Simulation summary

DFT (r2SCAN) gives monoclinic Ce₃PrPm₂N₆ (space group C2/m, no. 12) a cerium 5d density of states at the Fermi energy per eV per cerium atom of 0.17, a cerium 4f density of states at the Fermi energy per eV per cerium atom of 1.50, a praseodymium 5d density of states at the Fermi energy per eV per praseodymium atom of 0.36, a promethium 5d density of states at the Fermi energy per eV per promethium atom of 0.31 and a nitrogen 2p density of states at the Fermi energy per eV per nitrogen atom of 0.035.
DFT (r2SCAN) predicts that rhombohedral Sc₄Ru₂CuSn (space group R3̄m, no. 166) has a plasma energy ħω_p of 3.63 eV, a Fermi velocity vF (rms) of 3.96 ×10⁵ m/s, a ρ·λ of 16.4 ×10⁻¹⁶ Ω m², a ħω_p,min of 3.62 eV, a maximum plasma energy ħω_p of 3.64 eV and a resistivity scaling figure of merit ρλ for the best axis of 16.3 ×10⁻¹⁶ Ω m².